Computed values

| Crystal | Case | Method | Remark | Enthalpy relative to the separated reactants at 298 K [kJ mol⁻¹] |
|---|---|---|---|---|
| product complex of the gas-phase ligand exchange Hf(N(CH3)2)3Cp + AlCl3 → Hf(N(CH3)2)2CpCl + Al(N(CH3)2)Cl2 | singlet | PW6B95-D3(BJ)//ωB97X-D3(BJ) | not checked against measurements | -254.6 |